Calculated properties

r2SCAN run on Ni3Si in Pm-3m, No. 221, interstitial P, P at its preferred site, with 6 Ni and 2 Si in its coordination shell finished: q_Bader(P) = -0.63 e, V_Bader(P) = 12.0 Å^3
r2SCAN run on TiAlN2 in I41/amd, No. 141, P trapped at a vacancy of Ti, P neighboring 3 N, after a single Al hop from its own site to one normally held by Ti finished: q_Bader(P) = 1.98 e, V_Bader(P) = 7.6 Å^3
r2SCAN run on OsAl in Pm-3m, P migration by the interstitial mechanism, at the highest saddle for diffusion in three dimensions, P next to 3 Al and 6 Os, host Al displaced off the lattice sites finished: q_Bader(P) = -0.78 e, V_Bader(P) = 13.1 Å^3
r2SCAN run on IrSi in Pnma, interstitial P, another low site, P takes a site of Si and pushes that atom out, P next to 6 Ir and 2 Si, host Si displaced off the lattice sites, 0.14 Å from the nearest ideal Si site finished: q_Bader(P) = 0.10 e, V_Bader(P) = 12.6 Å^3
r2SCAN run on ZrSi2 in Cmcm, No. 63, P trapped at a vacancy of Si, energetically most favorable Si site, P adjacent to 2 Si and 6 Zr finished: q_Bader(P) = -1.48 e, V_Bader(P) = 20.0 Å^3
r2SCAN run on sinoite (Si2N2O), P–P defect pair (P_Si–P_Si), charge -2, atom: P with 3 N at 1.53 to 1.70 Å and 1 O at 1.60 Å, part of the defect finished: ground-state q_Bader(P) = 3.54 e
r2SCAN run on β-Si3N4 in P63/m, Hf on Si's site next to P on Si's site, charge +1, atom: P with 4 N at 1.60 to 1.66 Å, part of the defect finished: ground-state q_Bader(P) = 3.49 e
r2SCAN run on zinc-blende InP in F-43m, Cu on In's site, charge -2 finished: average net Bader charge of 4 phosphorus atoms at a distance of 2.3 Å from the defect centre = -0.74 e, average net Bader charge of 11 indium atoms at a distance of 4.1 Å from the defect centre = 0.82 e
RPBE run on Co in P63/mmc, No. 194, P trapped at a vacancy, ferromagnetic phase, 12 Co in the first coordination shell of P finished: q_Bader(P) = -0.56 e, V_Bader(P) = 14.0 Å^3, local magnetic moment on P = 0.01 Bohr magnetons, change in total magnetic moment relative to the perfect crystal = -3.2 Bohr magnetons
r2SCAN run on NbAl3 in I4/mmm, No. 139, P trapped at a vacancy of Al, energetically most favorable Al site, P adjacent to 8 Al and 4 Nb finished: q_Bader(P) = -1.62 e, V_Bader(P) = 21.6 Å^3